Computed values

WZrS₂Te₂ (P3m1) by HSE06 => density of states within about 0.2 eV of the Fermi energy 0.168 states/eV per atom
CuBe₅ (F4̄3m), in the Be₅Pd lattice by TPSS => density of states within about 0.2 eV of the Fermi energy 0.162 states/eV per atom
BiAg₃S₄ (I4̄2m) by mBEEF => density of states within about 0.2 eV of the Fermi energy 0.438 states/eV per atom
YMg₂ (Fd3̄m) by MS2 => density of states within about 0.2 eV of the Fermi energy 1.081 states/eV per atom
RuNb₂Ti₂ (R3̄m) by r2SCAN => density of states within about 0.2 eV of the Fermi energy 1.097 states/eV per atom
Ga₃InBa (I4̄m2), +1% equibiaxial strain in (001) by PBEsol => density of states within about 0.2 eV of the Fermi energy 0.263 states/eV per atom, ΔE vs. the undeformed cell 0.954 meV atom⁻¹, average in-plane normal stress (+ tensile, − compressive) 0.686 GPa
CoW₂ (Cmmm) by HSE06 => density of states within about 0.2 eV of the Fermi energy 0.541 states/eV per atom
AlCuNiNb (P6₃mc) by r2SCAN => density of states within about 0.2 eV of the Fermi energy 0.482 states/eV per atom
CdSrSi (I4̄m2), in the SrAgSi lattice by TM => density of states within about 0.2 eV of the Fermi energy 0.510 states/eV per atom
Ir₃Cu (Cmmm), under uniaxial strain of +2.4% in the [100] direction by TASK => density of states within about 0.2 eV of the Fermi energy 1.397 states/eV per atom, ⟨v_F⟩ 3.417 10⁵ m/s
TaZrC2 (R3m), on the lattice of TaNbC2 by HSE06 => density of states within about 0.2 eV of the Fermi energy 0.358 states/eV per atom, ⟨v_F⟩ 4.774 10⁵ m/s
YRh3Ga2 (P6/mmm) by rev-vdW-DF2 (remark: doubtful) => density of states within about 0.2 eV of the Fermi energy 0.600 states/eV per atom
Hf2TaN (Cmmm) by r2SCAN => density of states within about 0.2 eV of the Fermi energy 0.396 states/eV per atom, Drude plasma energy ħω_p averaged over directions 4.107 eV, ρ_0λ averaged over transport directions 16.05 10⁻¹⁶ Ω m²
CoHf₂ (P3̄m1), in the Hf₂Ru lattice by HSE06 => density of states within about 0.2 eV of the Fermi energy 1.029 states/eV per atom
CrTaSiC₃ (P3m1) by PBEsol+SOC => density of states within about 0.2 eV of the Fermi energy 0.471 states/eV per atom, largest local spin magnetic moment μ_spin 1.784 Bohr magnetons, maximum absolute m_orb over all atomic sites 0.022 Bohr magnetons
InPdCu (C2/m) by HSE06 => density of states within about 0.2 eV of the Fermi energy 0.309 states/eV per atom
CuZn₂ (P4/nmm), in the Ag₂Cu lattice by r2SCAN => density of states within about 0.2 eV of the Fermi energy 0.289 states/eV per atom
Pt₂Mo₂Ti₃Hf (I4mm), +1.2% equibiaxial strain in (110) by PBEsol => density of states within about 0.2 eV of the Fermi energy 0.649 states/eV per atom, ΔE vs. the undeformed cell 3.603 meV atom⁻¹, average in-plane normal stress (+ tensile, − compressive) 3.077 GPa
ZnPdYGe₂ (I4̄m2), in the YPdZnSi₂ lattice by BLYP => density of states within about 0.2 eV of the Fermi energy 0.201 states/eV per atom
W₅V₃ (Im3̄m) by PBEsol => density of states within about 0.2 eV of the Fermi energy 0.538 states/eV per atom
HfTiZr6 (Cmmm), on the lattice of HfTiNb6 by SOGGA => density of states within about 0.2 eV of the Fermi energy 1.206 states/eV per atom
GaHfCo₂ (P4/mmm), +3% equibiaxial strain in (001) by LAK => density of states within about 0.2 eV of the Fermi energy 0.230 states/eV per atom, ⟨v_F⟩ 4.904 10⁵ m/s, spin polarisation near the Fermi level 88.79 %, largest local spin magnetic moment μ_spin 0.926 Bohr magnetons
AgPt₂Ta (I4/mmm), in the HfPt₂Ag lattice by HSEsol => density of states within about 0.2 eV of the Fermi energy 0.313 states/eV per atom, ⟨v_F⟩ 2.519 10⁵ m/s
MoZrSe₃Te (P3m1), -1% equibiaxial strain in (0001) by HSE03 => density of states within about 0.2 eV of the Fermi energy 0.317 states/eV per atom
Au₂Pt (P3̄m1) by HISS+SOC => density of states within about 0.2 eV of the Fermi energy 0.311 states/eV per atom, ⟨v_F⟩ 10.19 10⁵ m/s
Al₄Ni₂ScY (Amm2) by r2SCAN-L => density of states within about 0.2 eV of the Fermi energy 0.459 states/eV per atom
NbHf₃C₄ (Pm3̄m), in the Hf₃ZrC₄ lattice by HSE03 => density of states within about 0.2 eV of the Fermi energy 0.166 states/eV per atom
Cr₂SrC₂ (I4/mmm), -1% equibiaxial strain in (001) by HSE06 => density of states within about 0.2 eV of the Fermi energy 0.228 states/eV per atom, spin polarisation near the Fermi level -0.90 %, largest local spin magnetic moment μ_spin 2.263 Bohr magnetons
ZnAg5 (P4/mmm) by rSCAN => density of states within about 0.2 eV of the Fermi energy 0.264 states/eV per atom
HfAuCu4 (F-43m), +2% biaxial strain in the (001) plane by mBEEF => density of states within about 0.2 eV of the Fermi energy 0.494 states/eV per atom
WMoSi (Pmmn) by HSE06 => density of states within about 0.2 eV of the Fermi energy 0.286 states/eV per atom
IrAgIn2 (Pmmm), on the lattice of IrRhIn2 by PBEsol => density of states within about 0.2 eV of the Fermi energy 0.337 states/eV per atom, ⟨v_F⟩ 7.138 10⁵ m/s, Drude plasma energy ħω_p averaged over directions 5.824 eV, ρ_0λ averaged over transport directions 12.80 10⁻¹⁶ Ω m²